Calculated properties

Mo2RuAl4B2 (Pmmn) / r2SCAN meta-GGA / ρ 6.34 g/cm^3 / ΔE vs. competing phases 8 meV/atom / cohesive energy E$_c$ 5.49 eV atom⁻¹ / N(E$_F$) 0.19 per eV per atom
monoclinic Ca$_2$Re$_8$BeB$_7$ (No. 8) / r2SCAN meta-GGA / ρ 11.80 g/cm^3 / cohesive energy E$_c$ 6.50 eV atom⁻¹ / N(E$_F$) 0.366 per eV per atom
orthorhombic Ti$_2$MoC$_3$ (No. 71) / r2SCAN meta-GGA / ρ 6.23 g/cm^3 / ΔE vs. competing phases 65 meV/atom / cohesive energy E$_c$ 7.00 eV atom⁻¹ / N(E$_F$) 0.31 per eV per atom
hexagonal MoN (No. 187) / r2SCAN meta-GGA / ρ 9.13 g/cm^3 / ΔE vs. competing phases 59 meV/atom / cohesive energy E$_c$ 5.70 eV atom⁻¹ / N(E$_F$) 0.37 per eV per atom; vs expt.: MoN (phase not stated): density = 9180 kg/m³
W5O14 (Cmmm) / r2SCAN meta-GGA / ρ 7.34 g/cm^3 / ΔE vs. competing phases 14 meV/atom / cohesive energy E$_c$ 6.49 eV atom⁻¹ / N(E$_F$) 0.14 per eV per atom
tetragonal Sr$_4$Hf$_3$O$_{10}$ (No. 139) / r2SCAN+rVV10 / ρ 7.11 g/cm^3 / ΔE vs. competing phases 33 meV/atom / cohesive energy E$_c$ 6.92 eV atom⁻¹
triclinic AgMgBe$_2$AlTe$_5$ (No. 1) / r2SCAN+rVV10 / ρ 4.94 g/cm^3 / ΔE vs. competing phases 34 meV/atom / cohesive energy E$_c$ 3.42 eV atom⁻¹
MnZrSe2 (P-6m2) / revTPSS / ρ 6.50 g/cm^3 / N(E$_F$) 0.66 per eV per atom
cubic LiAlO$_2$ (No. 230) / r2SCAN meta-GGA / ρ 2.24 g/cm^3 / ΔE vs. competing phases 46 meV/atom / cohesive energy E$_c$ 5.63 eV atom⁻¹; vs expt.: LiAlO2 (γ, P41212): density = 2.55 g/cm³
tetragonal Sc$_2$ZrRu$_3$ (No. 123) / r2SCAN meta-GGA / ρ 8.04 g/cm^3 / ΔE vs. competing phases 6 meV/atom / N(E$_F$) 0.48 per eV per atom
cubic Ir$_3$Sn$_3$Ge$_4$ (No. 229) / r2SCAN meta-GGA / ρ 11.07 g/cm^3 / ΔE vs. competing phases 28 meV/atom / cohesive energy E$_c$ 4.89 eV atom⁻¹ / N(E$_F$) 0.16 per eV per atom
trigonal ordered WSiAs$_{0.5}$P$_{2.5}$ (No. 156) / rev-vdW-DF2 / ρ 5.89 g/cm^3 / ΔE vs. competing phases 47 meV/atom
monoclinic Ba$_2$Hf$_3$O$_8$ (No. 12) / r2SCAN meta-GGA / ρ 7.31 g/cm^3 / ΔE vs. competing phases 104 meV/atom / cohesive energy E$_c$ 7.11 eV atom⁻¹
antiperovskite Mg$_3$BiN / r2SCAN meta-GGA / ρ 5.79 g/cm^3 / ΔE vs. competing phases -12 meV/atom / cohesive energy E$_c$ 3.08 eV atom⁻¹
3R-MoS2 (R3m) / vdW-DF3-opt2 / ρ 5.01 g/cm^3 / ΔE vs. competing phases -293 meV/atom; vs expt.: density = 5.0098 g/cm³ (3R, single crystal)
orthorhombic MnFe$_3$O$_5$ (No. 63) / r2SCAN+U / ρ 5.45 g/cm^3 / ΔE vs. competing phases 52 meV/atom
Ti6Be2C7 (R-3m) / r2SCAN meta-GGA / ρ 4.55 g/cm^3 / ΔE vs. competing phases 3 meV/atom / cohesive energy E$_c$ 6.76 eV atom⁻¹ / N(E$_F$) 0.11 per eV per atom
Ra2SrMoO6 (R-3) / r2SCAN+U / ρ 7.44 g/cm^3 / ΔE vs. competing phases -59 meV/atom
GaS (Pnnm) / r2SCAN meta-GGA / ρ 3.71 g/cm^3 / ΔE vs. competing phases 66 meV/atom / cohesive energy E$_c$ 3.59 eV atom⁻¹; vs expt.: GaS (P63/mmc): density = 3.86 g/cm³ (298 K)
BaBi3 (C2/m) / r2SCAN+rVV10 / ρ 8.52 g/cm^3 / ΔE vs. competing phases 20 meV/atom / cohesive energy E$_c$ 3.06 eV atom⁻¹ / N(E$_F$) 0.22 per eV per atom
hexagonal AlTa$_3$O$_6$ (No. 182) / r2SCAN meta-GGA / ρ 10.12 g/cm^3 / ΔE vs. competing phases 127 meV/atom / cohesive energy E$_c$ 7.13 eV atom⁻¹
Zn3(CN2)2(OH)F (Imm2) / r2SCAN+rVV10 / ρ 3.40 g/cm^3 / cohesive energy E$_c$ 4.49 eV atom⁻¹
orthorhombic Pb$_2$NiWO$_6$ (No. 62) / r2SCAN+U / ρ 9.70 g/cm^3 / ΔE vs. competing phases 27 meV/atom
TiNb2Sb (P42/mmc) / r2SCAN+rVV10 / ρ 8.19 g/cm^3 / ΔE vs. competing phases 27 meV/atom / cohesive energy E$_c$ 5.70 eV atom⁻¹ / N(E$_F$) 0.99 per eV per atom